First-principles data

| formula | symmetry | system | method | remark | result | observed |
|---|---|---|---|---|---|---|
| alpha-B | R-3m, #166 | P_B defect (7-fold site), 1 out of 48 | r²SCAN | - | lattice parameter a 4.931 angstrom; c-axis lattice parameter 12.52 angstrom; average distance from the dopant site to its 7 nearest neighbors 2.027 angstrom; relative change in mean atomic volume 2.899 % | - |
| Pu₂O₂S | P-3m1, #164 | V_S[0] defect, 30 atoms per supercell, pure elements as reference | PBEsol | - | formation energy E_f 4.05 eV | - |
| L12 FePd₃ | - | (311) facet, film thickness 3.5 Å | r²SCAN | - | density of states within about 0.2 eV of the Fermi energy 0.616 states/eV per atom; spin polarization P close to the Fermi level -44.67 %; maximum spin magnetic moment on a single atom 3.631 Bohr magnetons | - |
| CaLaCuTe3 | P21/m | - | PBEsol | - | mean atomic volume 30.4 Å³/atom | - |
| HfSn₃S₃Se₅ | P3m1, #156 | Sb_S defect (site 3 of 3), 1 out of 9 | rVV10 | - | ΔE_sub 1.54 eV | - |
| Hf₂TaS₄Se₂ | P-3m1, #164 | - | optPBE-vdW | - | density of states within about 0.4 eV of the Fermi energy 0.274 states/eV per atom | - |
| La₃CoBi | I4/mcm, #140 | (100) facet, film thickness 7.4 Å | MACE-MPA-0 (machine-learned potential) | doubtful | surface energy σ 0.63 J/m^2 | - |
| Pd5Zn4Al | P4/mmm | (110) surface, 8.8 Å film | PBEsol | - | E_vac − EF 4.84 eV | - |
| Cd₃SeTe₂ | P-4m2, #115 | Sb_Te defect (site 2 of 3), 1 out of 8 | PBEsol | - | calculated width of the largest electronic gap close to EF 0.255 eV; calculated ε(lowest unoccupied) − ε(highest occupied) 0.000 eV | - |
| La5CoSn | P4/mmm | neutral Co-on-Sn antisite, 28-atom cell | PBEsol+DMFT | - | max. long-lived d moment (PM state) 1.181 Bohr magnetons; max. instantaneous d moment 1.771 Bohr magnetons | - |
| Sr2Pd4Sn3As | P-4m2 | - | HSE03 | - | density of states within about 0.4 eV of the Fermi energy 0.440 states/eV per atom | - |
| Sc3RhAl3Si2 | P-62m | Sn substituting for Al, 1 in 9 | r²SCAN | - | lattice parameter a 6.649 angstrom; c-axis lattice parameter 4.058 angstrom; average distance from the dopant site to its 12 nearest neighbors 2.930 angstrom; relative change in mean atomic volume 1.479 % | - |
| Ba₂Ti₂O₅ | P4/mmm, #123 | V_Ti[0] defect, 36 atoms per supercell, pure elements as reference | r²SCAN | - | formation energy E_f 3.04 eV | - |
| TiCrIr₆ | P-6m2, #187 | Fe_Ir defect (site 2 of 2), 1 out of 18 | MACE-MPA-0 (machine-learned potential) | - | ΔE_sub 0.40 eV | - |
| CaYPt₂ | P4/mmm, #123 | (110) facet, film thickness 7.3 Å | MS-PBEl | - | E_vac − EF 3.18 eV | - |
| MgCd₇O₈ | P3m1, #156 | Cu_Cd defect (site 2 of 3), 1 out of 21 | PBEsol | doubtful: the moment doesn't fit the electron count, so bands are partly filled on this k-mesh | total spin magnetic moment of the cell 1.25 Bohr magnetons; maximum spin magnetic moment on a single atom 0.650 Bohr magnetons | - |
| Ni₅As₂ | Ibam, #72 | (010) facet, film thickness 11.2 Å | HSE12s | doubtful: it includes the strain energy of another functional's geometry | surface energy σ 1.57 J/m^2 | - |
| Fe2PtPd | P4/mmm | - | PBEsol | - | net spin moment 1.61 μ_B/atom | - |
| zinc-blende InSb | F-43m | Gd substituting for In, 1 in 16 | HSE06 | - | calculated width of the largest electronic gap close to EF 0.682 eV; calculated ε(lowest unoccupied) − ε(highest occupied) 0.682 eV; total spin magnetic moment of the cell 7 Bohr magnetons; maximum spin magnetic moment on a single atom 6.938 Bohr magnetons | undoped InSb (F-43m): band gap 0.17 eV (298 K) |
| La₂Rh₄InSn₃ | P-4m2, #115 | Inᵢ[0] defect, 30-atom supercell | MS1 | - | density of states within about 0.4 eV of the Fermi energy 0.550 states/eV per atom | - |
| Si₂GeSn | R3m, #160 | Sb_Sn defect (site 1 of 2), 1 out of 8 | r²SCAN | - | ΔE_sub 0.71 eV | - |
| chalcopyrite AgInTe₂ | - | S_Te defect, 1 out of 16 | r²SCAN | - | ΔE_sub -0.25 eV | - |
| CaNiSi2 | - | (11-20) film, about 8 Å thick (on the ordered crystal's own axes) | PBEsol | - | E_vac − EF 4.01 eV | - |
| NaGaAs | C2/m, #12 | (001) facet, film thickness 21.3 Å | LAK | - | valence band maximum below the vacuum level 2.98 eV | - |
| Pd₆Au₂Ag | C2/m, #12 | (100) facet, film thickness 8.4 Å | HSE12s | - | density of states within about 0.2 eV of the Fermi energy 0.715 states/eV per atom | - |
| YZrAs | P4/nmm | (100) surface, 6.1 Å film | r²SCAN | - | density of states within about 0.2 eV of the Fermi energy 1.008 states/eV per atom | - |
| MgZn₂Te₃ | Cc, #9 | - | LDA | - | calculated lowest direct band-gap energy E_dir 1.345 eV | - |
| BaTl₂Cr₂O₈ | R-3m, #166 | V_Cr[0] defect, 26-atom supercell | PBEsol | - | calculated width of the largest electronic gap close to EF 1.563 eV; calculated ε(lowest unoccupied) − ε(highest occupied) 1.563 eV | - |
| SrAuAs | P-6m2 | (11-20) surface, 4.4 Å film | PBEsol | - | valence band maximum below the vacuum level 3.15 eV | - |
| TaNi5 | F-43m | neutral Ni-on-Ta antisite, 24-atom cell | PBEsol | doubtful | total spin magnetic moment of the cell 0.554 Bohr magnetons; maximum spin magnetic moment on a single atom 0.176 Bohr magnetons | - |
| Zr₃GaO | Cmcm, #63 | - | PBEsol | without LO-TO splitting | highest-frequency Γ mode without LO–TO splitting 461 cm-1 | - |
| CuBiO₃ | - | (001)-cut slab, thickness t ≈ 13 Å (ordered-cell indices) | HSEsol+SOC | - | calculated lowest direct band-gap energy E_dir 1.863 eV | - |